Cd2HfSb4SrZn2 (P2/m) by PBE (remark: doubtful: it includes the strain energy of another functional's geometry) -> mixing enthalpy with respect to P2/m SrHfZn4Sb4 and P2/m SrHfCd4Sb4 5.308 meV atom⁻¹